Simulation summary

C18H14FNO4 (space group P2_1) was studied in r2SCAN+rVV10, where its average volume per atom equals 9 Å³ per atom.
Sn2ZnIr2 (space group Immm) was studied in r2SCAN meta-GGA, where its maximum ρλ over the transport axes equals 15.4 ×10⁻¹⁶ Ω m².